[r2SCAN+rVV10] ZrFr2Br6 [#225]: energy above hull = 0.0 meV/atom, density = 5.22 g/cm³, formation energy with spin-orbit coupling = -1.898 eV/atom
[r2SCAN+rVV10] C24H24N2O2 [P-1]: energy above hull = 139 meV/atom, cohesive energy = 5.06 eV/atom, density = 1.34 g/cm³